{"formula": "gaseous MoCp⁺", "case": "triplet, cation of: (cyclopentadienyl)molybdenum", "xc": "B2GP-PLYP-D3(BJ)//ωB97X-D3(BJ)", "remark": "the singlet is spin-contaminated, so the true gap is probably about twice this", "electronic energy of the singlet relative to the triplet [eV]": 0.32}
{"formula": "a-SiO₂ with 4.1 F atoms/nm²", "case": "etch step (*O)2SiF2 + CHF3(g) → (*O)SiF3 + *OCHF2 (CHF3 breaking the Si-O back bond), cleavage of the 1.61 Å bond of the Si initially coordinated by F at 1.56 and 1.58 Å and O at 1.60 and 1.61 Å, cell area 1.45 nm²", "xc": "r²SCAN+rVV10", "remark": "one patch of a glass that a learned potential made; one site of one small amorphous model; the surface is metastable, as it has a lower form; so low a frequency is only rough", "lower bound on the transition state's imaginary frequency [cm-1]": 175}
{"formula": "aqueous cleavage of the Si-H bond of Si(SiH3)3-H (a cluster model of silicon) by HF2⁻ with NH4⁺", "case": "associative route in 1 M pre-associated etchant with 3 extra explicit solvent waters", "xc": "B3LYP-D4/C-PCM", "remark": "this method missed its lab check", "Gibbs energy rise at 25 °C (between the two points that set ωB97M-V's barrier) [kJ/mol]": 103.1}
{"formula": "BiF₂ + F⁻ channel of DEA to gaseous BiF₃", "xc": "ωB97M-V//ωB97X-D3(BJ)", "remark": "not checked against measurements", "thermochemical threshold energy at 0 K [eV]": 1.04}
{"formula": "deposition of WSi₂(s) from W(C₆H₆)₂(g) and 2 SiH₃N(CH₃)₂(g), releasing 2 CH₃NCH₂(g), 6 C₂H₂(g) and 4 H₂(g)", "xc": "ωB97M-V with measured sublimation enthalpies and rev-vdW-DF2's formation energy of the solid", "remark": "this method missed its lab check", "reaction enthalpy at 298 K [eV]": 11.74}
{"formula": "the gas-phase reaction AgH → Ag + H", "xc": "a collision-limit estimate on PBE0-D3(BJ)", "remark": "not checked against measurements", "log10 of an upper bound on the high-pressure rate constant in s⁻¹ (200 °C)": -8.7, "log10 of an upper bound on the high-pressure rate constant in s⁻¹ (300 °C)": -4.6, "log10 of an upper bound on the high-pressure rate constant in s⁻¹ (400 °C)": -1.7}
{"formula": "surface reaction Al(CH₃CH(CH₂)CH₃)2F(ads) → Al(CH₃CH(CH₂)CH₃)F(ads) + CH₃CH(CH₂)CH₃(ads) on NiAl(110) with mixed Al/Ni termination", "xc": "harmonic transition-state theory on r²SCAN+rVV10//rev-vdW-DF2", "remark": "the same calculation in rev-vdW-DF2 missed its lab check on barriers", "log10 of the forward rate constant in s⁻¹ (200 °C)": 8.8, "log10 of the forward rate constant in s⁻¹ (300 °C)": 9.4, "log10 of the forward rate constant in s⁻¹ (400 °C)": 9.9, "log10 of the backward rate constant in s⁻¹ (300 °C, per site at unit coverages)": 9.9, "log10 of the reaction probability per collision from the gas (300 °C)": 0.0}
{"formula": "surface-hydroxylated m-HfO₂(1̄11) (2.3 OH_t and 2.3 OH_br per nm²)", "case": "adsorbed product of the step O-H* + HfCp2Me2 → O-Hf(C5H5)2Me* + CH4, adsorbate coverage of 0.76 per nm²", "xc": "r²SCAN on r²SCAN+rVV10 geometries", "remark": "the product may have lower forms", "shift of the vacuum level by the adsorbate (relative to the adsorbate-free surface) [eV]": -0.53}
{"formula": "InGaZnO₄ in a low-density amorphous state at 5.53 g/cm³", "case": "O atom (bonded to 1 Ga and 2 Zn; 3.39 Å from the defect) at interstitial H (charge -1; as a hydroxyl; nearest metals In at 2.5 Å, Ga at 2.5 Å, Ga at 2.6 Å, Zn at 2.6 Å and In at 3.1 Å)", "xc": "DFT-r2SCAN", "remark": "such values missed their lab check; a learned potential made the glass; metals trap two of the electrons, and in HSE06 such forms are almost never as stable as charge +1; includes a lasting rearrangement of the glass", "quadrupole coupling C_Q of ¹⁷O [MHz]": 5.99, "field-gradient asymmetry η": 0.03}
{"formula": "B in place of one Ti atom 1.0 Å below the Si-terminated C54-TiSi2(111) surface", "case": "axes a < b < c, B relaxes off the site", "xc": "rev-vdW-DF2", "remark": "the clean surface is partly reconstructed; a host atom moved far off its site", "height of B above the clean surface's top atoms [Å]": -1.38, "displacement of B from the lattice site [Å]": 0.99, "distance from B to the nearest Si [Å]": 2.10, "distance from B to the nearest Ti [Å]": 2.24, "Bader charge of B [e]": -1.44, "largest displacement of a host atom [Å]": 1.48}
{"formula": "bare Co(0001) surface", "case": "O atom (in C5MoO5; bonded to C, and to Co of the surface; one of 2 alike) of reacted Mo(CO)6 (split into C5MoO5 (on Co) and CO (on Co)), adsorbate coverage of 1.19 per nm²", "xc": "r²SCAN+rVV10", "remark": "other products may be lower", "bond length O-C [Å]": 1.21, "bond length O-Co (to the surface) [Å]": 2.10, "height above the adsorbate-free surface's top heavy atom [Å]": 2.1}
{"formula": "In-Ga-Zn oxide (amorphous, 1:3:2 metal atomic ratio)", "case": "O atom (neighbours Ga at 1.82 Å (which has 4 O), Ga at 1.83 Å (4 O), Zn at 2.11 Å (4 O)), pristine structure from quench run 2, 1 eV line broadening, absolute energy scale set by the measured peak of ZnO", "xc": "r²SCAN with a full core hole", "remark": "such values missed their lab check; a learned potential made the glass", "onset of the O K-edge absorption (where the cross-section reaches 0.25 Mb) [eV]": 532.20, "centroid of the O K-edge absorption (over 528 to 548 eV) [eV]": 538.73, "peak energy of the O K-edge absorption (1st of 4 peaks) [eV]": 534.5, "peak energy of the O K-edge absorption (2nd of 4 peaks) [eV]": 536.7, "peak energy of the O K-edge absorption (3rd of 4 peaks) [eV]": 542.7, "peak energy of the O K-edge absorption (4th of 4 peaks) [eV]": 546.2}